Computed values

| Formula | Symmetry | System | Method | Remark | Result | expt. |
|---|---|---|---|---|---|---|
| Cu2MnGaSe4 | I-42m | - | DFT (PBEsol) | - | density of states within about 0.2 eV of the Fermi level 0.320 states/eV per atom; spin polarisation near the Fermi level 98.13 %; largest spin moment on one atom 3.842 μB | - |
| GaKBr6 | P1 | on the lattice of RbGaBr6 | EV93 | doubtful | hole mass (harmonic mean over directions) 3.699 m_e | - |
| Ni7Ir | Fm-3m | +3% uniaxial strain along [001], other dimensions held | DFT (r2SCAN) | - | density of states within about 0.2 eV of the Fermi level 1.265 states/eV per atom; spin polarisation near the Fermi level -70.62 %; largest spin moment on one atom 0.894 μB | - |
| ScRbI4O12 | C2 | - | M06-HF | - | computed band gap 11.30 eV | - |
| Ni5Pt7 | Pmm2 | -2% biaxial strain in the (010) plane | PET-OMat-S (machine-learned potential) | - | energy relative to the unstrained cell 10.53 meV/atom; mean in-plane stress, positive in tension -5.958 GPa | - |
| CuMn5Ge2 | Amm2 | -3% uniaxial strain along [010] | DFT (PBEsol) | - | net magnetic moment 1.01 μB per atom | - |
| ZrHfS4 | P-3m1 | - | rVV10 | - | volume 22.9 Å³ per atom | - |
| Mg2MnCl6 | C2/m | spins alternating (110) planes | hybrid DFT (HSE06) | - | largest spin moment on one atom 4.564 μB | - |
| MoW3O12 | Pmmm | -1.6% biaxial strain in the (010) plane | vdW-DF | - | computed band gap 0.24 eV | - |
| SnTiS2Se2 | Cm | -2.4% uniaxial strain along [010], other dimensions held | HSE06+D3(BJ) | - | density of states within about 0.2 eV of the Fermi level 0.124 states/eV per atom; energy relative to the unstrained cell 5.346 meV/atom; uniaxial stress, positive in tension -3.245 GPa | - |
| HgCu2SiSe2Te2 | Ama2 | - | MS-PBEl | doubtful: it includes the strain energy of another functional's geometry | energy relative to the Fmm2 order 36.77 meV/atom | - |
| Cd2Li2KRbTe4 | C222 | - | hybrid DFT (HSE06) | - | computed smallest direct gap 2.231 eV; hole mass (harmonic mean over directions) 0.527 m_e; shear modulus (Hill average) 8.00 GPa; Young's modulus (Hill average) 21.01 GPa; Poisson's ratio (Hill average) 0.314; longitudinal speed of sound in a polycrystal 2.562 km/s | - |
| Ta6WPd | I4/mmm | - | SevenNet-0 (machine-learned potential) | - | formation energy -0.15 eV per atom | - |
| Al3Zr2 | Cmcm | - | DFT (r2SCAN) | - | density 4.690 g/cm³; mean distance to the nearest neighbour 2.703 Å; lattice constant a 3.281 Å; lattice constant b 26.13 Å; lattice constant c 4.352 Å; mean distance from the Al site to its first shell of neighbours 2.554 Å | Al3Zr2 (Fdd2): density 4.7 g/cm³ (X-ray density) |
| BiSc2SbO6 | R3 | - | DFT (PBEsol) | - | shear modulus (Hill average) 36.83 GPa; Young's modulus (Hill average) 93.42 GPa; elastic constant C11 161.2 GPa; elastic constant C12 76.41 GPa; elastic constant C13 20.40 GPa | - |
| Ga3Sc5 | P4/mmm | - | MACE-MPA-0 (machine-learned potential) | doubtful: it relaxed to a cell whose proportions differ from the given one's by over 8% | bulk modulus 68 GPa | - |